Calculated properties

| Crystal | Symmetry | System | Theory | Remark | Result |
|---|---|---|---|---|---|
| α-cristobalite SiO2(101) surface with 4.9 single silanol groups per nm² | - | band of the bend of OH bonded to Si (mixed with the rock of CH3 bonded to Si; Si-O stretch of OH bonded to Si; 2 modes per cell) at the reacting site after the step O-H* + SiMe3(NMe2) → O-SiMe3* + HNMe2, computational cell 1.6 nm² in area | r²SCAN+rVV10 | such values missed their lab check in r2SCAN+rVV10; the product may have lower forms | lowest harmonic frequency in the band 881 cm⁻¹; position of the band's highest-lying mode in the harmonic approximation 899 cm⁻¹; band position in the harmonic approximation with the electric vector perpendicular to the surface 898 cm⁻¹; harmonic vibrational frequency (E ∥ surface) 888 cm⁻¹ |
| hexagonal La2O3 | - | (Y_La + Y_La) complex, charge +1, spin 1/2, about Cs symmetry, nucleus: La with 7 O at 2.33 to 2.93 Å, 2.93 Å from the atom with the most spin | HSE06 hybrid DFT | the isotropic part lacks core polarization | ¹³⁹La A-tensor principal component (smallest in magnitude) 3.07 MHz; intermediate-magnitude principal value of the ¹³⁹La hyperfine tensor -3.65 MHz; eigenvalue of the ¹³⁹La hyperfine interaction tensor with the largest absolute value -3.91 MHz |
| bond-breaking step CH3OH* → CH2OH* + H* on oxygen-precovered rhodium (111), 11.9 O nm⁻² | - | slab area 1.01 × 10⁻¹⁴ cm² per cell | RPBE//rev-vdW-DF2 | not checked against measurements; the layer rearranges into a higher form than its reference, and a lower one may exist | reaction energy at infinite separation of the adsorbed species 0.94 eV |
| Hf2Si2O5N2 in non-crystalline form | - | reaction Si-O + HBr → Si-Br + H-O of one molecule with one Si-O bond, lowest value found among bonds of this type | rev-vdW-DF2 on r²SCAN+rVV10 geometries | the same calculation in r2SCAN+rVV10 missed its lab check on reaction energies; a learned potential made the glass; the search is unsure in glasses with a metal; the attacked bond doesn't fully break | ΔE_rxn (vs. free molecule + empty glass, negative = favourable) 0.10 eV |
| an As vacancy near the interface of pseudomorphic Al0.25Ga0.75As on GaAs(001) | - | 5.0 Å into the Al0.25Ga0.75As from interface 1, at a site bonded to 1 Al + 3 Ga | HSE06 hybrid DFT | one site in one model | total spin magnetic moment (q = +2) 1 Bohr magnetons; shortest distance between neighbouring atoms across the vacancy, Al-Ga, charge state +2 4.31 Å; maximum on-site spin moment from Hirshfeld partitioning, on Al, charge state +2 0.23 Bohr magnetons |
| Pca2₁ ZrO2 with 3.12% Al on cation sites and 1.56% Cl on anion sites | - | fully relaxed, one Zr31AlO63Cl SQS, uniform switching through the tetragonal P4_2/nmc structure | r2SCAN meta-GGA | not checked against measurements | transition-state energy for polarization switching, relative to the initial polar state 33.0 meV per formula unit; E_reversed − E_initial (dopants fixed in place) 24.9 meV per formula unit; spontaneous polarisation along c, taken as half the switched charge 42.7 μC/cm2 |
| LiF(100) surface | - | ligand transfer F* + SiH4 → H* + SiH3F, which hands H to a top Li atom (originally bonded to 5 F), periodic surface cell, 1.18 nm² in area | ωB97M-V//r²SCAN+rVV10 | r2SCAN+rVV10 missed its lab check on barriers; no saddle was found; the product has a lower form | activation barrier relative to the adsorbed state 3.62 eV; overall activation barrier including product desorption (maximum energy increase from any state to a subsequent one) 3.62 eV |
| non-crystalline In-Ga oxide of metal composition In:Ga = 2:1 | - | Ga atom (neighbours O at 1.83, 1.83, 1.87 and 1.94 Å; nearest metal In at 3.20 Å), sample 7, generated by quenching, no defect introduced | LAK ΔSCF on r²SCAN geometries | not checked against measurements; a learned potential made the glass | Ga 2p core-level binding energy shift relative to the Ga average in the defect-free film 0.06 eV |
| Mn substituting for Al at the Σ11 (113)[1-10] symmetric tilt grain boundary in L12 Al3Sc | - | substituting for Al 2.6 Å from the boundary plane, one solute atom per 1.11 nm² | r2SCAN meta-GGA | not checked against measurements | solute binding energy relative to a substitutional site in bulk Al3Sc, negative if bound 0.10 eV |
| Σ7 (111) twist GB in fcc Cu containing Mg | - | substitutional solute on the Cu site, 0.86 atoms nm⁻² | LAK + Landauer transport | the same calculation in r2SCAN missed its lab check on pure metals' clean boundaries; the solute changed the boundary's structure; may not be converged | additional specific resistance due to the solute -0.003 fΩ m²; specific resistance 0.102 fΩ m²; average reflection probability R 10.2 %; Landauer conductance per unit cross-sectional area 1.002 ×10¹⁵ S/m² |
| amorphous Si40O40N18C10H14 cell representing SiOCN with 11 at.% H | - | reaction Si-C + CH3OH → Si-OCH3 + H-C of one molecule with one Si-C bond, at one 1.98 Å bond picked for a low transition state and for a low product, with the attacked Si bonded to 2 O, 1 N and 1 C, and the leaving C to 2 H and 2 Si at angles of 97°, 109° and 140° to the bond, in the product | r²SCAN+rVV10 | the glass is a bond-switching model | interatomic distance from the attacked Si center to the leaving-group C 3.59 Å; separation between the Si under attack and the incoming molecule's O 1.61 Å; O–H distance (O from the molecule, H the transferred atom) 2.15 Å; separation between the departing carbon and the hydrogen being transferred 1.09 Å |
| gas-phase protolysis MoHCp(CO)3 + N2H4 → Mo(NH2NH)Cp(CO)3 + H2 | - | - | transition-state theory with Eckart tunneling on r²SCAN-D4//ωB97X-D3(BJ) | the same calculation in ωB97M-V missed its lab check on rates; part of the path wasn't followed, so the barrier may be higher | log₁₀ of the rate coefficient in cm³ molecule⁻¹ s⁻¹ at 100 °C in the high-pressure limit -44.3; log₁₀ of the rate coefficient in cm³ molecule⁻¹ s⁻¹ at 200 °C in the high-pressure limit -37.9; log₁₀ of the rate coefficient in cm³ molecule⁻¹ s⁻¹ at 300 °C in the high-pressure limit -33.7; log₁₀ of the rate coefficient in cm³ molecule⁻¹ s⁻¹ at 400 °C in the high-pressure limit -30.6 |
| monolayer HfSSe on monolayer ZrS2, Se-Hf-S from the bottom, in AbC BcA stacking | - | stacking notation starts at the bottom, capitals mark anions, common in-plane lattice imposed on the layers | DFT-LDA | not checked against measurements | VBM relative to the vacuum level above -5.763 eV; E_CBM w.r.t. the vacuum above the top surface -5.502 eV |
| Ge(100)-(2×1), with one OH and one H on each dimer, and every OH on the same side of the row | - | band of the Si-O stretch of O bonded to Ge and Si (mixed with the Ge-O stretch of O bonded to Ge and Si; one mode per cell) at the reacting site after the step O-H* + SiMe3(NMe2) → O-SiMe3* + HNMe2, 1.3 nm² cell | r²SCAN+rVV10 | the product may have lower forms | band composition (share of the assigned motion) 65 % |
| non-crystalline Ga-Zn oxide of metal composition Ga:Zn = 1:2 | - | Zn atom (with a share of the trapped electrons; neighbours O at 1.90, 1.97 and 2.20 Å; nearest metal Zn at 2.37 Å; 2.38 Å from the defect) at interstitial H (charge -1; as a hydroxyl; nearest metals Zn at 2.4 Å, Zn at 2.4 Å, Ga at 2.5 Å, Zn at 2.9 Å and Zn at 3.1 Å) | HSE06 on r²SCAN geometries | such values missed their lab check; a learned potential made the glass; metals trap two of the electrons, and in HSE06 such forms are almost never as stable as charge +1; includes a lasting rearrangement of the glass | C_Q (e²qQ/h) of ⁶⁷Zn 25.3 MHz; electric field gradient asymmetry parameter 0.84 |
| reaction SiF* → F* + Si* on Si-terminated tetragonal WSi2(112) precovered with 4.8 Cl per nm² | - | slab area 1.24 × 10⁻¹⁴ cm² per cell | harmonic transition-state theory on RPBE//rev-vdW-DF2 | the surface itself rearranges; the layer rearranges into a higher form than its reference, and a lower one may exist | log10 of the site-normalized backward rate constant in s⁻¹ at unit coverages, 300 °C 2.6 |
| Nb_4 on clean tetragonal W2N(001) (β-Mo2N structure) | - | not reacted with the substrate | GGA-PBEsol | the same calculation in r2SCAN+rVV10 missed its lab check; rests on an intact structure that is metastable against reacting with the surface; the surface is metastable, as it has a lower form | heaped or upright minus flat-lying energy difference 2.69 eV |
| the reactant complex of the gas-phase ligand exchange AlH(CH3)2 + SiH(CH3)3 → AlH2(CH3) + Si(CH3)4 | - | singlet | r²SCAN-D4//ωB97X-D3(BJ) | not checked against measurements | relative enthalpy at 298 K (vs. separated reactants) -37.0 kJ mol⁻¹ |
| ligand-exchange pathway from Ti(CH3)Cl3 + SiH2I2 to TiCl3I + SiH2ICH3 in the gas phase | - | - | transition-state theory with Eckart tunneling on ωB97M-V//ωB97X-D3(BJ) | not checked against measurements | log₁₀ of the rate coefficient in cm³ molecule⁻¹ s⁻¹ at 100 °C in the high-pressure limit -33.7; log₁₀ of the rate coefficient in cm³ molecule⁻¹ s⁻¹ at 200 °C in the high-pressure limit -30.1; log₁₀ of the rate coefficient in cm³ molecule⁻¹ s⁻¹ at 300 °C in the high-pressure limit -27.7; log₁₀ of the rate coefficient in cm³ molecule⁻¹ s⁻¹ at 400 °C in the high-pressure limit -26.0 |
| non-crystalline In-Zn oxide of metal composition In:Zn = 1:1 | - | Zn atom (bonded to 4 O; 3.95 Å from the defect) at an O vacancy with one H 4.2 Å away (charge +1; as H on metal; the missing O was bonded to 3 In and 1 Zn; the metals nearest to the vacant site are In at 2.0 Å, In at 2.3 Å, In at 2.5 Å, Zn at 2.6 Å and Zn at 2.6 Å) | r2SCAN meta-GGA | not checked against measurements; a learned potential made the glass; without the cell's charged background, about 0.2 eV higher per unit of positive charge; with the core hole its sign may differ | initial-state ΔBE(Zn 1s) vs. the Zn mean in the defect-free film -0.21 eV; Zn 1s binding energy shift without final-state effects, relative to the same atom in the absence of the defect -0.11 eV |
| HfF4(100) with one added HfF4 unit | - | reaction Hf(NMe2)* + F* + HNMe2(g) → Hf(NMe2)2* + HF(g) at the added Hf atom (originally bonded to 6 F), 1.52 nm² cell | RPBE//r²SCAN+rVV10 | not checked against measurements | energy change on ligand uptake 1.54 eV |
| BAs | F-43m | under [211] uniaxial tensile stress | r2SCAN meta-GGA | - | elastic strain energy per atom under a tensile strain of 1% 1.4 meV per atom; elastic strain energy per atom under a tensile strain of 2.5% 8.2 meV per atom; elastic strain energy per atom under a tensile strain of 5% 31.4 meV per atom; elastic strain energy per atom under a tensile strain of 7.5% 67.5 meV per atom; elastic strain energy per atom under a tensile strain of 10% 114.2 meV per atom; elastic strain energy per atom under a tensile strain of 12.5% 169.2 meV per atom |
| fluorinated wurtzite ZnO(0001), with 5.6 bridging F per nm² | - | C atom (in C2H3O2; bonded to 2 O and C) of reacted acetic acid (split into C2H3O2 (on Zn) and H (on F)), surface coverage 0.92 nm⁻² | r²SCAN on r²SCAN+rVV10 geometries | the slab has an unscreened polarization field; other products may be lower | ground-state partial charge on C from Bader analysis 1.63 e |
| fluorinated monoclinic HfO2(-111), with 18.3 F per nm² | - | C atom (bonded to O and Co; C-O 1.14 Å, C-Co 1.80 Å; one of 5 alike) of intact adsorbed dicobalt hexacarbonyl tert-butylacetylene, coverage 0.76 per nm² | r²SCAN on r²SCAN+rVV10 geometries | the surface is metastable, as it has a lower form; a bond of the surface opens | ground-state partial charge on C from Bader analysis 1.04 e; initial-state C 1s CLS range over like atoms (max − min) 0.33 eV |
| a free-standing (001) film of 6 cation layers cut from polar orthorhombic (Pca21) Hf0.5Zr0.5O2 | - | polar axis c, Hf and Zr in alternate planes, 1×2 cell, with 2 × (OH⁻ added on the positive face and H⁺ added on the negative face), doped with 1 Ce for Hf per 53 Å² cell, dopants in the middle layers | r²SCAN+rVV10 | not checked against measurements | average effective coordination number of Ce 6.8; avg. bond length (Ce) 2.274 Å; mean QTAIM charge of Ce 2.39 e; avg. bond-vector change (far from dopants) 0.02 Å |
| bare Si(100) p(2×2) surface with tilted dimers | - | C atom (bonded to H and 2 C) of intact adsorbed Pt(MeCp)Me3, surface coverage 0.85 nm⁻² | r²SCAN on r²SCAN+rVV10 geometries | partly dissociated, with a bond stretched by over 18%; at best metastable, as a reacted form is lower | ground-state partial charge on C from Bader analysis -0.13 e; q_Bader(C) with the core hole (hole charge included) -1.22 e; increase in the adsorbate's Bader electron population with the core hole (an overestimate of the charge transfer) 0.24 |
| W on Hf's site near the interface of amorphous HfO2 on monolayer WSe2 | - | 2.7 Å into the amorphous HfO2 from interface 1, at a site bonded to 7 O | HSE06+D3(BJ) | one site in one model; includes a wider rearrangement of the stack; not converged with the cell's size; this method missed its lab check | effective electron correlation energy, U_eff, of the defect in charge state 0 0.71 eV; effective electron correlation energy, U_eff, of the defect in charge state -1 0.06 eV |
| intermediate in the aqueous cleavage of the Si-C bond of SiF3-CH=CH2 (a cluster model of a low-k film, as made or after a plasma) by HF | - | 3 further explicit waters, etchant at 1 mol/L, associative path; at this point: adduct | ωB97M-V/SMD//B3LYP-D4 | - | WBI(Si–C_leaving) 0.76; IAO partial charge of the central Si 1.94 e; leaving-carbon IAO charge -0.63 e |
| ZnSe (F-43m) with I on 3.12% of the Se sites (6.9×10²⁰ cm⁻³) | - | periodic array of neutral dopants, at the undoped r2SCAN lattice, no spin-orbit coupling | TASK on r²SCAN geometries | the same calculation in HSE06 missed its lab check | calculated doping-induced change in the separation of the host-like conduction and valence band edges -0.012 eV |
| MoOCl4 + SiHCl3 reaction MoOCl4(g) + 7 SiHCl3(g) → MoSi2(s) + 4 SiCl4(g) + SiCl3OH(g) + 6 HCl(g) | - | - | optB88-vdW//rev-vdW-DF2 | this method missed its lab check, putting depositions too far uphill | ZPE-uncorrected reaction energy (electronic energies only) 0.82 eV; free energy change of the reaction at 200 °C, 1 bar of each gas -0.63 eV; free energy change of the reaction at 300 °C, 1 bar of each gas -0.92 eV; free energy change of the reaction at 400 °C, 1 bar of each gas -1.22 eV |
| the reaction AlH3(N(CH3)3)* → AlH3* + N(CH3)3* on Ru(0001) precovered with 1.3 hfac per nm² | - | 1.59 nm² cell, hfac: hexafluoroacetylacetonate | rev-vdW-DF2 | this method missed its lab check on clean surfaces' barriers; it may split as it lands | Ea from the adsorbed reactant 1.89 eV |
| Re | P63/mmc | free-standing 1.25 nm diameter [2-1-10] nanowire, 23 atoms in one repeat length | PBEsol on rescaled r²SCAN geometries | this method missed its lab check on elements' work functions | workfunction ϕ 4.81 eV |